Computed values

Within r2SCAN meta-GGA, ZrTaFe (space group Imma) is found to have an ω_p of 2.97 eV, a square root of the mean-square Fermi velocity of 3.24 ×10⁵ m/s, a figure of merit ρ_0λ of 19.0 ×10⁻¹⁶ Ω m², a smallest intraband plasma frequency of 2.02 eV, a plasma frequency along the direction where it is highest of 3.58 eV and a ρλ product along the best axis of 13.3 ×10⁻¹⁶ Ω m².

Within r2SCAN meta-GGA, CrRh2Ir (space group P4/mmm) is found to have an ω_p of 6.76 eV, a square root of the mean-square Fermi velocity of 5.03 ×10⁵ m/s, a figure of merit ρ_0λ of 6.01 ×10⁻¹⁶ Ω m², a smallest intraband plasma frequency of 6.75 eV, a plasma frequency along the direction where it is highest of 6.77 eV and a ρλ product along the best axis of 5.99 ×10⁻¹⁶ Ω m².

Ta6NiRu5 (space group Immm) was studied in r2SCAN meta-GGA, where its ω_p equals 4.23 eV, its square root of the mean-square Fermi velocity equals 3.58 ×10⁵ m/s, its figure of merit ρ_0λ equals 11.1 ×10⁻¹⁶ Ω m², its smallest intraband plasma frequency equals 4.04 eV, its plasma frequency along the direction where it is highest equals 4.46 eV and its ρλ product along the best axis equals 9.48 ×10⁻¹⁶ Ω m².

Within r2SCAN+rVV10, CaLa2As2 (space group P4/mbm) is found to have an ω_p of 1.65 eV, a square root of the mean-square Fermi velocity of 3.04 ×10⁵ m/s, a figure of merit ρ_0λ of 57.7 ×10⁻¹⁶ Ω m², a smallest intraband plasma frequency of 1.50 eV, a plasma frequency along the direction where it is highest of 1.71 eV and a ρλ product along the best axis of 50.6 ×10⁻¹⁶ Ω m².